Simulation summary

We ran PBEsol on Bi2Cd3 (Pn-3m) and found that its volumetric mass density is 7.671 g/cm3, its ⟨dNN⟩ is 2.983 Å, its cell length a is 6.889 Å and its average of the 6 shortest interatomic distances from the Bi site is 2.983 Å.

We ran LDA on Si2Ti (I4/mmm) (on the lattice of TiAl2) and found that its density of states N(E) averaged over approximately EF ± 0.2 eV is 1.053 states/eV per atom and its average band velocity magnitude at EF is 3.396 10⁵ m/s.